| formula | space group | method | calculated E_gap [eV] | experiment |
|---|---|---|---|---|
| RbTiO(NO3)3 | P21 | HSE06 | 4.50 | - |
| rhombohedral C2F6 | R-3 | r2SCAN+rVV10 | 9.79 | - |
| tetragonal ordered ZnTe0.25S0.75 | I-42m | HSE06 | 2.74 | - |
| rhombohedral Li3LaTi2Nb2O12 | R3 | HSE06 | 4.06 | - |
| tetragonal Hf2WTe2 | I4/mmm | optB88-vdW | 0.00 | - |
| orthorhombic HfGeS4 | Pnma | HSEsol | 1.68 | - |
| Ti2O3F2 | I41/amd | HSE06 | 4.05 | - |
| Ge2Si | P42/ncm | r2SCANh | 1.33 | - |
| monoclinic ordered HgTa0.5Nb0.5S2 | Pm | r2SCAN+rVV10 | 0.00 | - |
| triclinic Ca3SiO4I2 | P-1 | HSE06 | 4.77 | - |
| monoclinic Li5SbO5 | C2/m | HSE06 | 4.66 | - |
| triclinic Ru5Os4Ga3Al3Si9 | P-1 | r²SCAN | 0.35 | - |
| monoclinic Ni9O13 | C2/m | r2SCAN+U | 1.05 | - |
| tetragonal AgAuGa2Te4 | I-4 | HSE06 | 0.68 | - |
| Li2PbSnBi5Sb | R3m | r2SCAN+rVV10 | 0.00 | - |
| monoclinic PON | Cc | GW (G0W0 from r2SCAN) | 8.10 | - |
| delafossite LaCuO2 | R-3m | HSEsol | 3.85 | - |
| orthorhombic LiAl3GeSb2 | Imm2 | HSEsol | 1.05 | - |
| cubic TiFe3Co8Si4 | Pm-3m | r²SCAN | 0.00 | - |
| TeS2O8 | P-1 | HSE06 | 5.46 | - |
| hexagonal BaWSiN4 | P6_3 | DD-r2SCANH with spin-orbit coupling | 4.37 | - |
| tetragonal ZnBeS2 | I-42d | DD-RSH-CAM with spin-orbit coupling | 4.69 | - |
| tetragonal Nb5Zn2Si | I4/mcm | r²SCAN | 0.00 | - |
| BeSiS3 | Cmc21 | HSE06+D3 | 2.61 | - |
| MoSi2 | Cccm | HSE06 | 0.12 | - |
| MgAs2Cl2 | R-3m | HSE06+D3 | 2.34 | - |
| Pb2SnGeTe4 | Cm | HSE06 | 0.82 | - |
| rhombohedral BaMo6O12 | R-3 | HSE06 | 2.37 | - |
| monoclinic V5C2 | C2/c | r²SCAN | 0.00 | - |
| Ta2N | P-3m1 | r²SCAN | 0.00 | Ta2N (phase not stated): band gap = 0 eV (metallic, no gap) |
| orthorhombic SiO2 | Immm | HSE06 | 7.24 | SiO2 (phase not stated): band gap = 9.0 eV (indirect) |
| trigonal MgCd2GeTe2Se2 | P3m1 | r2SCAN+rVV10 | 0.76 | - |